First-principles data

cubic BaFeO₃ by BLYP => DOS near EF (about ±0.2 eV) 0.239 states/eV per atom, spin polarization around the Fermi energy -6.78 %, maximum local spin moment 3.088 μ_B
TiWS₂Te₂ in P-6m2 by r²SCAN => maximum local spin moment 0.102 μ_B
Y₂ScAlO₆ in R-3, constrained to the La₂ScAlO₆ lattice by r²SCAN => ⟨dNN⟩ 2.030 angstrom, ⟨dNN⟩ (Y site, 3-fold coordination) 2.260 angstrom
Ba2MgCdZn2Se6 in C2/m by r²SCAN => mean atomic volume 26 Å³ per atom